Formula; System; Functional; Remark; Smallest bonded O–Al distance [Å]; Length of the longest oxygen–aluminum bond [Å]; d(O–W_ads) [Å]
hydroxyl-terminated α-Al₂O₃(0001) at a bridging OH coverage of 15.3 nm⁻²; "surface O atom (bonded to 2 Al, and to W of the adsorbate; 0.1 Å above the adsorbate-free surface's top heavy atom) beside the adsorbed product of the step O-H* + O-WCl4* → (O)2WCl3* + HCl (earlier: WCl5 binds at O-H and loses Cl as HCl), coverage 0.73 per nm²"; r2SCAN+rVV10; the product may have lower forms; 1.89; 2.16; 1.82